Simulation summary

According to PBEsol ΔSCF on r2SCAN+rVV10 geometries, a C atom (in a molecule with no bond to the surface; bonded to N and 3 C; one of 2 alike) of intact adsorbed SiH2(NHtBu)2 on amorphous SiO2 with 4.1 OH per nm² (coverage 0.69 per nm²) (remark: its lab check passed, but had no case like this; one small patch, and a learned potential made the glass; the surface is metastable, as it has a lower form) has a core-level C 1s binding energy (from the vacuum level of the adsorbate-free surface, calibrated to one measured line) of 291.10 eV.